La-Pt-Al compound LaPtAl₄ in Cmcm, orthorhombic by r2SCAN => C44 50.2 GPa, C55 75.7 GPa, C66 58.4 GPa
magnesium nickel germanide MgNi₄Ge₆ in I4̄2m, tetragonal by r2SCAN => C11 136 GPa, C12 135 GPa, C13 72.7 GPa, C33 209 GPa, C44 34.8 GPa, C66 14.1 GPa
Li₂BeSiO₄ in Pc, monoclinic by r2SCAN => C46 -1.6 GPa
Ca-Pd-Al compound CaPd₂Al in P6₃/mmc, hexagonal by r2SCAN => C11 138 GPa, C12 65.2 GPa, C13 38.0 GPa, C33 71.1 GPa, C44 30.8 GPa
Ti-V-Zn compound Ti₄VZn₅ in Pmmm, orthorhombic by r2SCAN => C11 207 GPa, C12 92.4 GPa, C13 50.8 GPa, C22 163 GPa, C23 94.9 GPa, C33 193 GPa
Cr-Ru compound CrRu in Cmmm, orthorhombic by r2SCAN => C11 294 GPa, C12 194 GPa, C13 87.3 GPa, C22 305 GPa, C23 174 GPa, C33 347 GPa
Ca-Zn-In compound Ca₂Zn₅In in Cmcm, orthorhombic by r2SCAN => C11 99.2 GPa, C12 24.6 GPa, C13 40.9 GPa, C22 103 GPa, C23 34.0 GPa, C33 100 GPa
lanthanum scandium vanadium sulfide La₂ScVS₆ in P2₁/c, monoclinic by r2SCAN => C44 53.1 GPa, C55 33.8 GPa, C66 33.9 GPa, C15 2.5 GPa, C25 -3.0 GPa, C35 -4.1 GPa
chromium fluoride CrF₅ in P2₁, monoclinic by r2SCAN+U+rVV10 => C11 43.9 GPa, C12 5.5 GPa, C13 7.5 GPa, C22 21.2 GPa, C23 8.8 GPa, C33 29.5 GPa
BiAsO₃ in P2₁/m, monoclinic by r2SCAN+rVV10 => C11 26.0 GPa, C12 29.5 GPa, C13 20.3 GPa, C22 128 GPa, C23 12.7 GPa, C33 124 GPa
calcium palladium silicide Ca₆Pd₂Si in P6̄2m, hexagonal by r2SCAN => C11 54.5 GPa, C12 36.5 GPa, C13 29.9 GPa, C33 60.6 GPa, C44 25.8 GPa
scandium iridium oxide ScIrO₄ in P2₁/c, monoclinic by r2SCAN => C44 71.3 GPa, C55 55.7 GPa, C66 63.3 GPa, C15 10.2 GPa, C25 33.0 GPa, C35 -12.2 GPa